Computed values

tetragonal zirconium(IV) oxide was studied in DFT-r2SCAN (remark: doubtful: it includes the strain energy of another functional's geometry), where its E − E_fluorite equals -25.76 meV per atom.